DFT results

DFT-r2SCAN run on VPSe [Immm], on the lattice of NbPSe (remark: doubtful; without LO-TO splitting) finished: highest-frequency Γ mode without LO–TO splitting = 270 cm^-1
DFT-HSE06 run on Ti2AgB2 [#65] (remark: without LO-TO splitting) finished: highest-frequency Γ mode without LO–TO splitting = 895 cm^-1
DFT-r2SCAN run on In3Al2GaN6 [#12] (remark: without LO-TO splitting) finished: highest-frequency Γ mode without LO–TO splitting = 622 cm^-1
DFT-PBEsol run on AgTeF6 [#225], +2.4% (111) biaxial strain (remark: without LO-TO splitting) finished: highest-frequency Γ mode without LO–TO splitting = 453 cm^-1